r2SCAN+rVV10 predicts that the reaction Zr(OCH3)2* + F* + CH3OH(g) → Zr(OCH3)3* + HF(g) at the added Zr atom (originally bonded to 6 F) on β-ZrF4(100) with one added ZrF4 unit (1.54 nm² cell) (remark: not checked against measurements) has an energy of reaction for ligand uptake of 0.09 eV.

ωB97M-V//r2SCAN+rVV10 gives the reaction Zr* + F* + H2(g) → ZrH* + HF(g) at the added Zr atom (originally bonded to 6 F) on β-ZrF4(100) with one added ZrF4 unit (1.54 nm² cell) (remark: not checked against measurements) an energy of reaction for ligand uptake of 2.26 eV.

rev-vdW-DF2//r2SCAN+rVV10 gives the reaction Ga(C2H5)2* + F* + Zn(C2H5)2(g) → Ga(C2H5)3* + ZnF(C2H5)(g) at a top Ga atom (originally bonded to 5 F) on amorphous-phase GaF3 (1.39 nm² cell) (remark: not checked against measurements; a state may be metastable; one site of one small amorphous model) an energy of reaction for ligand uptake of 0.19 eV.

HSE06-D3(BJ)//r2SCAN+rVV10 predicts that the reaction Sn(NMe2)3* + F* + Ga(NMe2)3(g) → Sn(NMe2)4* + GaF(NMe2)2(g) at a top Sn atom (originally bonded to 6 F) on SnF4(001) (1.65 nm² cell) (remark: not checked against measurements; a state may be metastable) has an energy of reaction for ligand uptake of -0.17 eV.

ωB97M-V//r2SCAN+rVV10 gives the reaction Si(tfac)3* + Htfac(g) → Si(tfac)4* + H* (on O) (tfac = trifluoroacetylacetonate) at a top Si atom (originally bonded to 4 O) on amorphous SiO2 with 1.4 free OH per nm² (1.45 nm² cell) (remark: not checked against measurements; a state may be metastable; another Si also takes a fifth neighbour, which the equation doesn't show; crowded by its periodic images; one patch of a glass that a learned potential made; the site is in a strained three-membered ring; the surface is metastable, as it has a lower form) an energy of reaction for ligand uptake of -0.72 eV.

RPBE//r2SCAN+rVV10 gives the reaction Pb(py)* + pyridine(g) → Pb(py)2* (py = pyridine) at a top Pb atom (originally bonded to 7 F) on PbF2 (β polymorph), (111) surface (1.35 nm² cell) (remark: not checked against measurements; a state may be metastable; crowded by its periodic images) an energy of reaction for ligand uptake of 1.34 eV.

RPBE//r2SCAN+rVV10 gives the reaction Cr(hfac)* + F* + Hhfac(g) → Cr(hfac)2* + HF(g) at a top Cr atom (originally bonded to 5 F) on CrF3(01-12) at its fivefold site (1.27 nm² cell) (remark: not checked against measurements; a state may be metastable) an energy of reaction for ligand uptake of 1.92 eV.

ωB97M-V//r2SCAN+rVV10 predicts that the reaction Cd* + pyridine(g) → Cd(py)* (py = pyridine) at a top Cd atom (originally bonded to 7 F) on CdF2(111) surface (1.50 nm² cell) (remark: not checked against measurements) has an energy of reaction for ligand uptake of -1.01 eV.

ωB97M-V//r2SCAN+rVV10 predicts that the reaction Mn* + Cl* + H2O(g) → Mn(OH)* + HCl(g) at a top Mn atom (originally bonded to 5 Cl) on MnCl2(10-14) surface (1.58 nm² cell) (remark: not checked against measurements) has an energy of reaction for ligand uptake of 0.35 eV.

HSE06-D3(BJ)//r2SCAN+rVV10 predicts that the reaction Hf(NMe2)* + F* + HNMe2(g) → Hf(NMe2)2* + HF(g) at a top Hf atom (originally bonded to 6 F; already out on the surface, 6.3 Å from its lattice site) on fluorinated m-HfO2(-111) with 18.3 F/nm² (in a rebuilt form of the surface, 1.31 nm² cell) (remark: not checked against measurements; includes a rearrangement of the surface; the surface has many rebuilt forms, and lower ones may exist; the surface is metastable, as it has a lower form) has an energy of reaction for ligand uptake of 0.94 eV.

HSE06-D3(BJ)//r2SCAN+rVV10 gives the reaction Co(OCH3)* + Cl* + CH3OH(g) → Co(OCH3)2* + HCl(g) at the added Co atom (originally bonded to 4 Cl) on CoCl2(10-14) with one added CoCl2 unit (1.49 nm² cell) (remark: not checked against measurements) an energy of reaction for ligand uptake of 0.47 eV.

r2SCAN+rVV10 predicts that the reaction Fe(acac)* + F* + Sn(acac)2(g) → Fe(acac)2* + SnF(acac)(g) at a top Fe atom (originally bonded to 5 F) on FeF3(01-12) at its fivefold site (1.33 nm² cell) (remark: not checked against measurements; a state may be metastable; crowded by its periodic images) has an energy of reaction for ligand uptake of 0.08 eV.